First-principles data

[r2SCAN] monoclinic K2S2O7 (C2, no. 5): density = 2.32 g/cm³, energy above competing phases = 22 meV/atom, cohesive energy = 4.26 eV/atom [experiment: K2S2O7 (C2/c): density = 2.512 g/cm³ (298 K)]
[r2SCAN] orthorhombic VNaTeO6 (Imma, no. 74): density = 3.99 g/cm³, cohesive energy = 4.53 eV/atom
[r2SCAN] monoclinic HfFe4LiN5 (Cm, no. 8): density = 6.45 g/cm³, energy above competing phases = 84 meV/atom, cohesive energy = 5.13 eV/atom
[r2SCAN] hexagonal Bi3CuZr5 (P63/mcm, no. 193): density = 9.66 g/cm³, energy above competing phases = -78 meV/atom, cohesive energy = 4.84 eV/atom, states at Fermi level = 0.50 per eV per atom
[r2SCAN] La5Mg4Al (R-3m): density = 4.45 g/cm³, energy above competing phases = 14 meV/atom, cohesive energy = 3.19 eV/atom, states at Fermi level = 0.92 per eV per atom
[r2SCAN] RbMn2Bi2 (I4/mmm): density = 6.67 g/cm³, energy above competing phases = 2 meV/atom, cohesive energy = 2.60 eV/atom, states at Fermi level = 0.32 per eV per atom
[r2SCAN] tetragonal Co2MnScC (P4/mmm, no. 123): density = 6.06 g/cm³, cohesive energy = 5.03 eV/atom, states at Fermi level = 0.55 per eV per atom
[r2SCAN] monoclinic Be2PN3 (Cc, no. 9): density = 3.23 g/cm³, energy above competing phases = -163 meV/atom, cohesive energy = 5.39 eV/atom
[r2SCAN] tetragonal Bi2Zn2Ba (I4/mmm, no. 139), nonmagnetic calculation: density = 7.74 g/cm³, cohesive energy = 2.36 eV/atom, states at Fermi level = 0.078 per eV per atom
[r2SCAN] TaO2F (P4/mmm): density = 6.37 g/cm³, cohesive energy = 6.75 eV/atom
[r2SCAN] monoclinic LaB4N5 (P21, no. 4): density = 3.74 g/cm³, energy above competing phases = 50 meV/atom, cohesive energy = 6.67 eV/atom
[r2SCAN] hexagonal Nb4UN5 (P63/mmc, no. 194): density = 9.92 g/cm³, energy above competing phases = 70 meV/atom, cohesive energy = 6.85 eV/atom, states at Fermi level = 0.38 per eV per atom